Simulation summary

We ran TM on triclinic O₆Sr₂TaZr (space group P-1) and found that its density of states N(E) averaged over approximately E_F ± 0.4 eV is 0.229 states/eV per atom. We ran DFT-PBEsol on Pb substituting for Al in Ca3AuAl3Ge2 (space group P31m) (1 in 9) and found that its density of states N(E) averaged over approximately E_F ± 0.4 eV is 0.251 states/eV per atom. When neutral cobalt on the platinum site (CoPt) in orthorhombic Co₂Pt (space group Pnma) (24-atom host supercell) is calculated with r²SCAN+rVV10, the density of states N(E) averaged over approximately E_F ± 0.4 eV is 0.838 states/eV per atom, the spin polarization P close to the Fermi level is -70.36 %, the total magnetic moment per cell is 35.66 Bohr magnetons and the maximum atom-resolved spin moment is 2.121 Bohr magnetons. We ran DFT-HSE06 on a neutral O interstitial in MnGaSi (space group I4/mmm) (30-atom cell) and found that its density of states N(E) averaged over approximately E_F ± 0.4 eV is 0.224 states/eV per atom. When trigonal ordered Hf₄.₅Zr₆.₅TaN₁₂ (space group P3) (two solute atoms far from each other) is calculated with MS1, the density of states N(E) averaged over approximately E_F ± 0.4 eV is 0.265 states/eV per atom. When a thallium-for-aluminum substitution (TlAl) in trigonal AlGe₂InSr (space group P3m1) (substituted fraction x = 1/9) is calculated with mBEEF, the density of states N(E) averaged over approximately E_F ± 0.4 eV is 0.117 states/eV per atom. When a neutral nickel vacancy (VNi) in tetragonal La₂Ni₂Sn (space group P4/mbm) (30-atom host supercell) is calculated with DFT-HSE06, the density of states N(E) averaged over approximately E_F ± 0.4 eV is 0.530 states/eV per atom. We ran DFT-r2SCAN on a cesium-for-barium substitution (CsBa) (next to 8 As and 6 Pd) in orthorhombic As₃Ba₂Pd₃ (space group Immm) (substituted fraction x = 1/8) and found that its density of states N(E) averaged over approximately E_F ± 0.4 eV is 0.372 states/eV per atom.